Computed values

Na4Li2(O2)(SO4)2 (I4/mmm) by DFT (r2SCAN) => density 2.61 g/cm3, signed distance to the hull of all other phases (positive above) 51 meV atom⁻¹, cohesive energy of the solid 4.14 eV/atom
BaMn4O8 (I4/m), (121) slab by DFT (r2SCAN) => electron work function 4.2 eV